With LAK ΔSCF on r2SCAN geometries, we obtain for the metal atom (of those within 4 Å) whose 1s level changes most at an O vacancy (charge +2) in amorphous In-Ga-Zn-O (In:Ga:Zn = 3:1:2) (remark: not checked against measurements; a learned potential made the glass; some sites aren't minima in HSE06; some sites include a lasting rearrangement of the glass) a scatter (1σ) of the core-level In 3d binding-energy shift (over 17 sites where that is In) of 0.22 eV.
Calculations on a 6-atom Sn cluster on bare RuO2(110) (lowest form found, unreacted with the surface) with GGA-PBEsol (remark: the same calculation in r2SCAN+rVV10 missed its lab check; a larger cell may hold a lower, longer shape; the slab's magnetism may be an artefact; the flat form isn't level) yield a binding energy per atom against isolated adatoms (positive if bound) of -0.07 eV, an energy to detach one atom as an isolated adatom of -0.35 eV, an energy to split into adsorbed clusters of 4 and 2 atoms of -0.33 eV and an energy to split into adsorbed clusters of 3 and 3 atoms of -0.20 eV.
Calculations on the gas-phase protolysis Ti(CH3)Cl3 + CH3OH → Ti(CH3O)Cl3 + CH4 with r2SCAN-D4//ωB97X-D3(BJ) (remark: the same calculation in ωB97M-V missed its lab check on transition metals' reaction enthalpies) yield a reaction enthalpy at 298 K of -185.3 kJ/mol.
Calculations on P42/nmc-phase ZrO2 whose cation sites are 6.25% Mg and whose O sites are 3.12% vacant, the vacancies compensating the dopant (clamped to the polar phase's (111) plane at 0% biaxial strain, in its own lowest orientation, one quasi-random Zr30Mg2O62 cell) with r2SCAN+rVV10 (remark: this method missed its lab check) yield an energy relative to the polar Pca21 film of -12.4 meV per formula unit.
With HSE, we obtain for an N atom (bonded to 1 H at 1.01 Å and 2 Si at 1.70 Å; 3.1 Å from the defect's centre; 4.2 Å into the amorphous Si3N4 from the interface) at a Si dangling bond (backed by three N) with added Br (charge 0; 2.6 Å into the amorphous Si3N4 from the interface) in a stack of SiO2 on Si3N4 (remark: one small model of the interface) an intrinsic-atomic-orbital (IAO) charge of N (ground state) of -1.06 e.
With rev-vdW-DF2, we obtain for Ir(MeCp)(chd) adsorbed on Ir(211) precovered with 1.6 (MeCp) per nm² (1.82 nm² cell, chd: 1,3-cyclohexadiene) (remark: an adsorbate's ring lies on the surface, and has nearly left its metal) a net Bader charge on the adsorbate of -0.44 e, a work function change on adsorption of -0.27 eV and a highest harmonic wavenumber of the adsorbate of 3109 cm-1.
Calculations on an O vacancy near the interface of SiO2 on the polar faces of Al0.25Ga0.75N (1.4 Å into the amorphous SiO2 from interface 2, the N face, (000-1), of Al0.25Ga0.75N against SiO2, at a site bonded to 2 Si) with r²SCAN (remark: one site in one model; a metastable level in HSE06; the same calculation in HSE06 missed its lab check) yield a transition level above valence band of Al0.25Ga0.75N (+1/0) of 0.86 eV.
With LAK on r2SCAN geometries, we obtain for 4H-SiC (P63mc) with Tl on 1.56% of the C sites (7.6×10²⁰ cm⁻³) (periodic array of neutral dopants, site beside 4 Si (hexagonal), at the undoped r2SCAN lattice, site symmetry 3m, no spin-orbit coupling) (remark: not checked against measurements; another form is close in energy, and other methods may prefer it) a calculated mean energy of the lowest minority-spin impurity band in the gap (above the valence band edge) of 1.44 eV, a calculated bottom of the lowest minority-spin impurity band in the gap (above the valence band edge) of 1.40 eV, a calculated top of the lowest minority-spin impurity band in the gap (above the valence band edge) of 1.47 eV, a filling of the lowest minority-spin impurity band in the gap of 100 %, a share on Tl of the lowest minority-spin impurity band in the gap of 31 % and a share on Tl's neighbors of the lowest minority-spin impurity band in the gap of 27 %.
With RPBE//rev-vdW-DF2, we obtain for the reaction SiH2I2* → SiHI2* + H* on Si-terminated CoSi2(111) precovered with 9.0 Cl per nm² (1.12 nm² cell) (remark: the surface itself rearranges; the layer rearranges into a higher form than its reference, and a lower one may exist; may include a further rebuilding of the surface) a reverse activation barrier from the separately adsorbed products of 0.29 eV and an energy of the transition state relative to the gas-phase reactant of 3.39 eV.
Calculations on a cluster of 3 Mn atoms on α-cristobalite SiO2(101) with 4.9 surface F per nm² (lowest form found, unreacted with the surface) with rev-vdW-DF2 (remark: the same calculation in r2SCAN+rVV10 missed its lab check; rests on an intact structure that is metastable against reacting with the surface) yield an energy to detach one atom as an isolated adatom of 1.71 eV.
With binary-encounter-Bethe (BEB) theory on G0W0 levels//ωB97X-D3(BJ), we obtain for gaseous Zr(OMe)3(OSiMe3) (name: trimethoxo(trimethylsiloxo)zirconium) (remark: not checked against measurements) a peak total electron-impact ionization cross section of 34.2 Å² and an electron energy at the peak of the ionization cross section of 77 eV.
With r2SCAN+rVV10, we obtain for a freestanding (001)-oriented Hf0.5Zr0.5O2 thin film 4 cation layers thick, cut from the ferroelectric orthorhombic Pca2_1 phase (polar axis c, Hf and Zr in alternate planes, with 2 H2O taken up on each face per 26 Å² cell) (remark: not checked against measurements; includes the effect of the field from its faces' net charge; it may have no barrier to the lower form; only metastable) an excess energy per surface area (mean of both faces, relative to the crystal and free H2O at 0 K) of 0.034 J/m², an energy relative to the bulk monoclinic (P21/c) phase and free H2O at 0 K of 53.4 meV per cation and an energy above the lowest structure found for this film of 73 meV per cation.
With r²SCAN, we obtain for a Zn atom (bonded to 3 O and 1 H; to 4 O without the defect; 1.99 Å from the defect) at an O vacancy holding two H (charge 0; as two H on metals; the missing O was bonded to 1 Ga and 3 Zn; nearest metals Ga at 1.7 Å, Zn at 2.2 Å, Zn at 2.4 Å, Zn at 2.5 Å and Zn at 3.3 Å) in amorphous Ga-Zn oxide (Ga:Zn = 1:2) (remark: such values missed their lab check; a learned potential made the glass; includes a lasting rearrangement of the glass) a quadrupole coupling C_Q of ⁶⁷Zn of 43.0 MHz and a field-gradient asymmetry η of 0.18.
Calculations on Ti at the Zr position in monoclinic ZrO2 (charge -1, spin 1/2, about C1 symmetry, nucleus: Zr with 7 O at 2.08 to 2.27 Å, 3.45 Å from the atom with the most spin) with HSE (remark: hardly checked against measurements for such a metal; the isotropic part is numerically unsure by about 3 MHz; the isotropic part lacks core polarization) yield a principal ⁹¹Zr hyperfine value (smallest in size) of -2.56 MHz, a principal ⁹¹Zr hyperfine value (middle in size) of -2.96 MHz and a principal ⁹¹Zr hyperfine value (largest in size) of -3.22 MHz.
With LC-ωPBE-D3(BJ)/SMD//B3LYP-D4, we obtain for neutral aqueous hydrolysis of InF2(H2O)–OIn(OH)2(H2O) (a cluster mimicking In2O3) at the In–O bond (3 further explicit waters, in pure water, hydrolysis) (remark: this method missed its lab check; the change with temperature is unreliable; the metal has fewer neighbors than in many solids, so may react far more easily than its film; the metal may hold too few waters; ωB97M-V's barriers on metals are below measured ones; forms with a further bridge, which can be much lower, were left out) a log10 of the Eyring rate per bond in s⁻¹ (80 °C, in pure water) of 6.5 and a log10 of the Eyring rate per bond in s⁻¹ (160 °C, in pure water) of 7.5.
With PBE0-D3(BJ)/SMD//B3LYP-D4, we obtain for the aqueous cleavage of the Si-N bond of Si(NH2)3-NH2 (a cluster model of silicon nitride) by acid hydrolysis with H3O⁺ (4 further explicit waters, etchant at 1 mol/L, associative path) (remark: this method missed its lab check; ωB97M-V's Si-N barriers are far below those from measured etch rates) a Gibbs energy barrier at 25 °C (largest rise from the reactants or any minimum reached first) of 39.7 kJ/mol and a log10 of the Eyring rate per bond in s⁻¹ (25 °C, 1 mol/L of etchant) of 5.8.
Calculations on Li at an interstitial site in monoclinic GaAl7N8 (Cm, no. 8) (an ordered alloy) with HSE (remark: a lower state may be missing; this method missed its lab check) yield a highest stable charge of 1 e and a lowest stable charge of 0.00 e.
Calculations on aqueous hydrolysis of the silicon–nitrogen bond by H2O in silicon nitride modeled as the Si(NH2)3-NH2 cluster (no further explicit waters, etchant at 1 mol/L, associative path) with PBE0-D3(BJ)/SMD//B3LYP-D4 (remark: this method missed its lab check; ωB97M-V's Si-N barriers are far below those from measured etch rates) yield a Gibbs energy barrier at 25 °C (largest rise from the reactants or any minimum reached first) of 97.4 kJ/mol and a log10 of the Eyring rate per bond in s⁻¹ (25 °C, in pure water) of -4.3.
Calculations on the band of the wag of NH2 bonded to Si (mixed with the bend of NH bonded to two Si; one mode per cell) at the reacting site after the step Ru(chd)(CO)3 → Ru(chd)(CO)2* + CO (chd = 1,3-cyclohexadiene) on (0001) face of beta-Si3N4 carrying 6.0 NH2 sites and 6.0 NH sites per nm² (1.5 nm² cell) with r2SCAN+rVV10 (remark: such values missed their lab check in r2SCAN+rVV10; the product may have lower forms; less sure, as it couples to atoms that were held) yield a harmonic wavenumber of 710 cm-1.
Calculations on Si-site Ru impurity at the 90-degree Shockley partial dislocation in cubic Si (Fd-3m, no. 227) (Burgers vector 1/6⟨112⟩, line along ⟨110⟩, glide plane (111), core structure: glide set, with the single-period reconstruction, one defect per 15.4 Å of line) with r²SCAN yield a distance from Ru to its nearest atom (at the core, charge 0) of 2.23 Å, a Löwdin charge of Ru (at the core, charge 0) of 0.15 e, a distance of its best site from the core's centre (charge 0) of 1.7 Å and an excess Voronoi volume of its best site in the clean core (charge 0) of 1.1 %.
With DD-PBE0 on HSE06 geometries, we obtain for S on C's site in 4H-SiC (P63mc) (4H polytype, charge +1, spin 1/2, on the hexagonal site of C, about Cs symmetry, nucleus: Si with 4 C at 1.88 to 1.89 Å, 2.71 Å from the atom with the most spin, mean of 2 alike) a net spin on the atom (in its Voronoi cell) of 0.052 electrons.
With optB88-vdW//rev-vdW-DF2, we obtain for the reaction WO2Cl2(g) + CH3OH(g) → W(s) + CO2(g) + 2 HCl(g) + H2O(g) (remark: this method missed its lab check, putting depositions too far uphill) an electronic reaction energy of 1.87 eV, a reaction free energy with each gas at 1 bar (200 °C) of 0.55 eV, a reaction free energy with each gas at 1 bar (300 °C) of 0.31 eV and a reaction free energy with each gas at 1 bar (400 °C) of 0.07 eV.
With HSE, we obtain for a pair made of Ti at the Hf position and interstitial O in monoclinic HfO2 (P2_1/c, no. 14) (charge +1, spin 1/2, about C1 symmetry, nucleus: O with 1 O at 1.36 Å, 1 Ti at 2.10 Å and 2 Hf at 2.35 to 2.37 Å, 1.36 Å from the atom with the most spin) a principal ¹⁷O hyperfine value (smallest in size) of 12.4 MHz, a principal ¹⁷O hyperfine value (middle in size) of 18.8 MHz, a principal ¹⁷O hyperfine value (largest in size) of -102 MHz and a core-polarization part of the isotropic ¹⁷O hyperfine coupling of 30.4 MHz.
With LAK on r2SCAN geometries, we obtain for an O atom (bonded to 2 In and 1 Ga; 2.98 Å from the defect) at an O vacancy (charge 0; the missing O was bonded to 1 In and 2 Ga; nearest metals Ga at 1.3 Å, Ga at 1.4 Å, In at 2.6 Å, Ga at 3.3 Å and In at 3.7 Å) in a-InGaO (In:Ga = 1:5) (remark: such values missed their lab check; a learned potential made the glass) a quadrupole coupling C_Q of ¹⁷O of 4.47 MHz.